| crystal | space group | functional | surface energy [J/m²] |
|---|---|---|---|
| monoclinic Zr8N5(001) slab | C2/m | r2SCAN meta-GGA | 2.38 |